DFT results

| compound | space group | system | method | remark | result |
|---|---|---|---|---|---|
| calcium copper oxide (CaCu₂O₄) | I4₁/a | (1 0 1) face, top layer a half-occupied layer of Cu, then Ca, from the bulk band edges | r2SCAN | - | ionization energy 5.05 eV |
| C₄H₆Mn₂O₆ (0 1 0) surface | P2₁/c | top layer H₂O, then O, from the bulk band edges | r2SCAN+U+rVV10 | - | ionization energy 4.88 eV |
| Sc₂SbTe (1 0 0) surface | P4/mmm | top layer a half-occupied layer of ScTe, then ScSb | r2SCAN+rVV10 | - | surface energy 0.90 J/m2 |
| RhCu₂ intermetallic | P3̄m1 | (011̄1) face, top layer RhCu₂, then RhCu₂ | r2SCAN | - | work function 4.92 eV |
| Cu2RhCl6 | P-1 | - | r2SCAN+rVV10 | - | site moments (Cu) 0.30 μB; site moments (Rh) 0.09 μB |
| Bi(HSeO₃)(SeO₃) | Cc | oxygen vacancy, Wyckoff position 4a (0.22, 0.33, 0.62) | r2SCAN+rVV10 with HSE06 band edges | further charges may be stable | transition level above valence band (+2/+1) 1.48 eV; transition level below conduction band (+2/+1) 3.40 eV; transition level above valence band (+1/0) 2.00 eV; transition level below conduction band (+1/0) 2.88 eV |
| Cu₃Al intermetallic | P4/mmm | (1 0 0) face, top layer 2 Cu, then CuAl | r2SCAN | - | work function 4.38 eV |
| pyrite-type silicon diphosphide | Pa3̄ | single ruthenium impurity atom | r2SCAN | it replaces Si | heat of solution at saturation 0.61 eV; change of volume -0.5 Å³ per solute atom |